First-principles data

BaMnF4 (Cmc21), spins alternating (001) planes; LDA+U; largest local magnetic moment (spin contribution): 4.533 Bohr magnetons [observed: BaMnF4 (Cmc21): ordered moment = 4.8 μB (for Mn, neutron diffraction)]
cubic SrTiO3, at 7.5 GPa; PW91 (remark: doubtful); directional harmonic mean hole mass ⟨1/m_h*⟩⁻¹: 1.156 m_e
Mg4ZnCdO6 (#6), -1% biaxial strain in the (001) plane; PBEsol (remark: doubtful); directional harmonic mean hole mass ⟨1/m_h*⟩⁻¹: 1.508 m_e
ordered Hf0.4Ti0.6N (#166), +2% biaxial strain in the (0001) plane, other dimensions held; PBE; N(E) within ~0.2 eV of E_F: 0.419 states/eV per atom; strain energy: 14.71 meV atom⁻¹; average in-plane stress (tensile positive): 10.88 GPa
ordered Sn0.75Si0.25O2 (#71), +1.5% biaxial strain in the (001) plane; PBE; calculated E_g: 0.47 eV
LiLaPbP2 (#47), -1.5% biaxial strain in the (001) plane; PBE (remark: doubtful); strain energy: 4.675 meV atom⁻¹
Sc3HfRu8 (#160); PET-OMat-S (machine-learned potential); ΔH_f: -0.34 eV atom⁻¹
V4Co4N (#44), -2% uniaxial strain along [010]; PET-OMat-S (machine-learned potential); strain energy: 2.090 meV atom⁻¹; uniaxial stress (tension positive): -3.218 GPa